Computed values

- ScHf<sub>2</sub>N<sub>3</sub> [P-3m1, No. 164]: HSE06 (remark: without LO-TO splitting) highest zone-center phonon 544 cm⁻¹
- Mg<sub>2</sub>AlGa<sub>3</sub>O<sub>8</sub> [R-3m, No. 166], sheared by +3% between the [11-20] and [1-100] axes: PBEsol (remark: without LO-TO splitting) highest zone-center phonon 693 cm⁻¹